Simulation summary

AlAs (aluminium arsenide), point defect Co_Al, charge state -1, 3 unpaired electrons | DFT-r2SCAN | on-site force constant of Co (in any direction) 8.9 eV/Å²
α-Al2O3 (R-3c), Co on Al's site, neutral | DFT-HSE06 | on-site force constant of Co (softest direction) 32.6 eV/Å² | on-site force constant of Co (intermediate direction) 34.0 eV/Å² | on-site force constant of Co (stiffest direction) 34.0 eV/Å²
bixbyite diindium trioxide, point defect Co_In, neutral defect on the S6 indium site | DFT-HSE06 | on-site force constant of Co (softest direction) 21.0 eV/Å² | on-site force constant of Co (intermediate direction) 21.7 eV/Å² | on-site force constant of Co (stiffest direction) 21.7 eV/Å²